{"formula": "RhMn", "sg": "R-3m, #166", "xc": "GGA-PBEsol", "remark": "not the ground state; doubtful", "DOS near E_F (about ±0.2 eV) [states/eV per atom]": 1.195, "mean Fermi velocity ⟨v_F⟩ [10⁵ m/s]": 3.644}
{"formula": "TiCuIn", "sg": "P6_3/mmc, #194", "xc": "WC", "DOS near E_F (about ±0.2 eV) [states/eV per atom]": 0.941}
{"formula": "VFe2", "sg": "Immm, #71", "xc": "GGA-PBEsol", "remark": "doubtful", "DOS near E_F (about ±0.2 eV) [states/eV per atom]": 0.664, "mean Fermi velocity ⟨v_F⟩ [10⁵ m/s]": 3.580, "near-E_F spin polarization [%]": 4.90, "polycrystalline shear modulus in the Voigt-Reuss-Hill approximation [GPa]": 96.17, "Young's modulus E in the Hill approximation [GPa]": 250.7, "largest single-site spin moment (m_max) [μB]": 1.980}
{"formula": "Ba2ZrTaO6", "sg": "Fm-3m", "xc": "r2SCAN+rVV10", "DOS near E_F (about ±0.2 eV) [states/eV per atom]": 0.196}